Calculated properties

- monoclinic NaLiY2O4 (C2, No. 5): DFT (r2SCAN) (remark: without LO-TO splitting) top zone-centre optical mode 456 1/cm
- monoclinic La3Ac3B2N7 (Cm, No. 8): r2SCAN+rVV10 formation energy per atom -1.50 eV per atom
- hexagonal CaRh6SiP3 (P-6m2, No. 187): DFT-PBEsol logarithmically averaged phonon energy ħω_log 18.9 meV, λL (clean limit) 77 nm, ξ0 (clean limit) 3050 nm, λ × mean-squared phonon energy 206 meV²
- rhombohedral CsKSn2F6 (R3, No. 146): r2SCAN+rVV10 computed band-gap energy 4.14 eV
- orthorhombic YCuZn (Imm2, No. 44): DFT (r2SCAN) V/N 18.6 Å^3/atom
- BaSr4CaO6 (Pmmm): hybrid DFT (HSE06) formation energy per atom -2.72 eV per atom
- trigonal KLiSiF6 (P-31c, No. 163): r2SCAN+rVV10 computed band-gap energy 8.36 eV
- CrB-type calcium monosilicide: phonons alone in PBEsol, at 300 K electron λ_mfp(300 K) 8.6 nm
- orthorhombic ZnAu2O4 (Fddd, No. 70): hybrid DFT (HSE06) computed smallest valence-to-conduction band separation at the same k-point 2.62 eV
- trigonal Rb2OTe (P321, No. 150): DFT (r2SCAN) computed Kane parameter Ep for the transition across the lowest direct bandgap 0.37 eV
- Ca3UO6 (R-3): hybrid DFT (HSE06) computed band-gap energy 4.16 eV
- orthorhombic chromium sulfide chloride (Pmmn, No. 59): r2SCAN+rVV10 V/N 19.9 Å^3/atom
- orthorhombic Ho2ZnTiO6 (Pmc2_1, No. 26): hybrid DFT (HSE06) (remark: 4f levels left out) computed band-gap energy 4.82 eV
- orthorhombic LaNiGa2 (Cmcm, No. 63): DFT (r2SCAN) density ρ 7.08 g/cm³, ΔE vs. competing phases 8 meV per atom, cohesive energy 4.23 eV per atom, D(EF) 0.76 per eV per atom
- cubic LaAg4In (F-43m, No. 216): DFT-PBE computed band-gap energy 0.14 eV
- tetragonal CaAu4Zn2 (I4/mmm, No. 139): r2SCAN+rVV10 V/N 17.9 Å^3/atom